Simulation summary

| formula | system | method | remark | result |
|---|---|---|---|---|
| N vacancy near the Si3N4/Al0.25Ga0.75N interface, polar faces of Al0.25Ga0.75N | 5.5 Å inside a-Si3N4, from interface 1, the metal face (0001) of Al0.25Ga0.75N against Si3N4, at a 3-fold Si-coordinated site | HISS | one site in one model; a metastable level in HSE06; the defect moves or rebonds away from this site; the same calculation in HSE06 missed its lab check | ε(+1/0) − E_VBM, Al0.25Ga0.75N 3.72 eV; ε(0/-1) − E_VBM, Al0.25Ga0.75N 2.27 eV |
| substitutional N on the O site near the interface of SiO2 on the polar faces of Al0.25Ga0.75N | interface 2, Al0.25Ga0.75N (000-1) (N face)/amorphous SiO2, d = 1.2 Å into the SiO2, site bonded to 2 Si atoms | TASK | one site in one model; includes a wider rearrangement of the stack; not converged with the cell's size; the same calculation in HSE06 missed its lab check | ε(+2/+1) − E_VBM, Al0.25Ga0.75N 0.13 eV; ε(+1/-1) − E_VBM, Al0.25Ga0.75N 1.73 eV |
| near-interfacial nitrogen vacancy in the Al2O3/Al0.25Ga0.75N(0001) system | d = 3.5 Å from interface 2 into Al0.25Ga0.75N, (000-1) N-face of Al0.25Ga0.75N abutting Al2O3, NN: 4 Ga | HSE06 | one site in one model; a metastable level; this method missed its lab check | ε(+2/+1) − E_VBM, Al0.25Ga0.75N 0.90 eV; E_CBM(Al0.25Ga0.75N) − ε(+2/+1) 2.81 eV; thermodynamic charge-state transition energy (+2/+1) measured from the valence band top of amorphous Al2O3 1.94 eV; (+2/+1) charge transition level below the CBM of amorphous Al2O3 3.50 eV; ε(+1/0) − E_VBM, Al0.25Ga0.75N 3.36 eV; E_CBM(Al0.25Ga0.75N) − ε(+1/0) 0.36 eV |